* m-hafnia, La(Hf)-Sn(Hf), charge 0, spin 1/2, about C1 symmetry, nucleus: O with 3 Hf at 2.05 to 2.12 Å, 2.7 Å from the atom with the most spin: HSE06 atomic p spin population ρ_p (PAW sphere) 0.022 electrons